Simulation summary

crystal; system; method; remark; distance from W to its nearest neighbor [angstrom]
an extra W atom in hydrogenated amorphous silicon carbide (SiC:H) with 42% H; charge +1, mean over cells' lowest sites; r²SCAN; "this method missed its lab check; the glass is a bond-switching model; an electronic state is unsure"; 1.69